First-principles data

Within GGA-PBEsol, monoclinic YCoNi$_3$Sn (P2/m, no. 10) is found to have a compression modulus of 155 GPa.
Within GGA-PBEsol, tetragonal CaRu$_2$GeAs (I4mm, no. 107) is found to have a compression modulus of 120 GPa.
Within GGA-PBEsol, trigonal InGa$_5$N$_3$As$_3$ (P3m1, no. 156) is found to have a compression modulus of 91 GPa.
tetragonal Ca$_2$SeH$_2$ (I4/mmm, no. 139) was studied in GGA-PBEsol, where its compression modulus equals 52 GPa.
Within optPBE-vdW, tetragonal Ge$_3$C (P$\bar{4}$m2, no. 115) is found to have a compression modulus of 86 GPa.
LiCa4Ga3N6 (Im-3m) was studied in SevenNet-0 (machine-learned potential), where its compression modulus equals 45 GPa.
tetragonal Ta$_3$NbCr$_2$ (P4/mmm, no. 123) was studied in SevenNet-0 (machine-learned potential), where its compression modulus equals 209 GPa.
cubic HfSi (hafnium monosilicide) (Fm$\bar{3}$m, no. 225) was studied in GGA-PBEsol, where its compression modulus equals 128 GPa.
tetragonal W$_2$IrPt (I4/mmm, no. 139) was studied in GGA-PBEsol, where its compression modulus equals 347 GPa.
cubic HfZrMoAu (F$\bar{4}$3m, no. 216) was studied in PET-OMat-S (machine-learned potential), where its compression modulus equals 153 GPa.
Within PET-MAD-S 1.6 (machine-learned potential), monoclinic SnGe$_6$S$_3$Te$_4$ (Cm, no. 8) (remark: doubtful: it relaxed to a cell whose proportions differ from the given one's by over 8%) is found to have a compression modulus of 19 GPa.
Within GGA-PBEsol, orthorhombic Ta$_2$ZrMoC$_4$ (Pmmm, no. 47) is found to have a compression modulus of 318 GPa.
Within HSE, rhombohedral Ca$_2$Au$_3$Si (R$\bar{3}$m, no. 166) is found to have a compression modulus of 83 GPa.
monoclinic Ag$_2$Au$_4$In (Cm, no. 8) was studied in GGA-PBEsol, where its compression modulus equals 139 GPa.
cubic AgSF$_6$ (Fm$\bar{3}$m, no. 225) was studied in HSE, where its compression modulus equals 22 GPa.
Within GGA-PBEsol, orthorhombic CrMo$_2$Pt$_6$Zn$_3$ (Cmmm, no. 65) (remark: not the ground state) is found to have a compression modulus of 226 GPa.
Sc3B4 (Immm) was studied in PET-OMAD-S (machine-learned potential), where its compression modulus equals 130 GPa.
Within GGA-PBEsol, orthorhombic Ba$_5$SSe$_4$ (Immm, no. 71) is found to have a compression modulus of 41 GPa.
Within MACE-MPA-0 (machine-learned potential), tetragonal V$_2$W (I4/mmm, no. 139) is found to have a compression modulus of 234 GPa.
rhombohedral Na$_2$MnSnCl$_6$ (R3, no. 146) was studied in GGA-PBEsol, where its compression modulus equals 30 GPa.
triclinic BeZnSn$_2$Sb$_3$P (P1, no. 1) was studied in PET-OMat-S (machine-learned potential), where its compression modulus equals 48 GPa.
Within PET-MAD-S 1.6 (machine-learned potential), V10CuAg (C2/m) is found to have a compression modulus of 164 GPa.
monoclinic SrAl$_2$O$_4$ (strontium monoaluminate) (P2$_1$/m, no. 11) was studied in GGA-PBEsol, where its compression modulus equals 152 GPa.
monoclinic CdSnGeZnO$_4$ (Pm, no. 6) was studied in MACE-MPA-0 (machine-learned potential), where its compression modulus equals 33 GPa.
Within PET-OMAD-S (machine-learned potential), orthorhombic Ti$_3$Rh (Cmcm, no. 63) is found to have a compression modulus of 140 GPa.
trigonal YHfNbO$_6$ (P$\bar{3}$1c, no. 163) was studied in GGA-PBEsol, where its compression modulus equals 157 GPa.
orthorhombic Ru$_2$IrAg (Pmmm, no. 47) was studied in PET-OMAD-S (machine-learned potential), where its compression modulus equals 229 GPa.
Within MACE-MPA-0 (machine-learned potential), SnPbSSe (Cm) is found to have a compression modulus of 37 GPa.
monoclinic Mg$_2$VO$_4$ (C2/m, no. 12) was studied in GGA-PBEsol, where its compression modulus equals 143 GPa.
Within HSE, tetragonal KBe$_4$Sb$_3$ (P4/mmm, no. 123) is found to have a compression modulus of 36 GPa.
Within r²SCAN, orthorhombic Zn$_4$SSe$_2$Te (Cmmm, no. 65) is found to have a compression modulus of 78 GPa.
B2 YZn (Pm-3m) (at 0.5 GPa) was studied in GGA-PBEsol, where its compression modulus equals 68 GPa. As measured, YZn (Pm-3m) at ambient pressure has a bulk modulus of 62 GPa.